First-principles data

PBEsol on HSE06 geometries run on diamond cubic Si (Fd-3m), (Zn_Si–F_i) defect complex, charge +1, spin 1, about Cs symmetry, nucleus: Si with 3 Si at 2.32 to 2.34 Å and 1 Zn at 2.44 Å, with the most spin (remark: the ground state is unsure; not fully relaxed; sensitive to the k-mesh) finished: N↑ − N↓ in the atom's Voronoi cell = 0.158 electrons